crystal  system  functional  remark  gas-phase electronic contribution to the activation free energy at 25 °C [kJ mol⁻¹]  implicit solvation contribution to the free energy barrier at 25 °C [kJ mol⁻¹]  ΔZPE‡ at 25 °C [kJ mol⁻¹]  thermal enthalpy contribution to the Gibbs free energy of activation at 25 °C [kJ mol⁻¹]  entropic barrier −TΔS‡ at 25 °C [kJ mol⁻¹]
Si–Ge bond cleavage in SiH(OH)₂-GeH₃ (SiGe cluster model) by OH⁻ and N(CH₃)₄⁺ in aqueous solution  3 further explicit waters, etchant at 1 mol/L, its parts already together, associative path  ωB97M-V/SMD//B3LYP-D4  this method missed its lab check; ωB97M-V's barriers for Ge and SiGe are far above those from measured etch rates  28.6  26.5  -8.5  -1.3  -0.5
the aqueous cleavage of the Ga-O bond of GaCl2(H2O)-OGa(OH)2(H2O) (a cluster model of Ga2O3) by HF  3 further explicit waters, etchant at 1 mol/L, a path on which the metal first binds the new group  ωB97M-V/SMD//B3LYP-D4  this method missed its lab check; the metal has fewer neighbors than in many solids, so may react far more easily than its film; the metal may hold too few waters; ωB97M-V's barriers on metals are below measured ones; forms with a further bridge, which can be much lower, were left out  63.3  -49.5  4.1  -2.7  6.7
Si-C oxidation in Si(OH)₂F-CH₃ (carbon-doped oxide low-k cluster model) by H₂O₂ with F⁻, aqueous  3 further explicit waters, etchant at 1 mol/L, its parts already together, multistep oxidation  ωB97M-V/SMD//B3LYP-D4  this method missed its lab check; probably too high, as this functional overestimates saddles with a long O-O bond  49.7  39.5  3.3  -0.8  51.4
the aqueous oxidation of the Si-Si bond of Si(SiH3)(OH)2-SiH3 (a cluster model of silicon) by Cl2  3 further explicit waters, etchant at 1 mol/L, one-step oxidation  ωB97M-V/SMD//B3LYP-D4  this method missed its lab check  9.1  -1.9  7.1  -1.0  55.6
aqueous oxidation of the Si-Si bond of SiH(OH)-SiH2 in the ring SiH(OH)(SiH2)5 (a cluster model of amorphous silicon) by H2O2  3 further explicit waters, etchant at 1 mol/L, multistep oxidation  ωB97M-V/SMD//B3LYP-D4  this method missed its lab check  14.8  22.7  -3.9  -2.3  58.1